Calculated properties

Task: estimate the a mean-field microkinetic model on r²SCAN+rVV10//rev-vdW-DF2 (worse than guessing on published processes) result for thermal ALD of Ru on Ru(10-15) from Ru(Me-amd)2(CO)2, then B2H6 (doses: 10 Pa for 2 s then 100 Pa for 10 s, with 5 s purges, Me-amd: N,N'-dimethylacetamidinate) (remark: this model missed its lab check; every site acts as a step edge in the model; the precursor already loosens a ligand as it lands; the model has no sink for the precursor's carbon, so any that stays limits growth; saturation is unsure, as dense layers rebuild the surface; no growth of Ru, with solid BN favoured; that may be false, as this functional puts deposition too far uphill; not yet steady).
Answer: net Ru deposition per ALD cycle at 100 °C 0.0064 atoms/nm²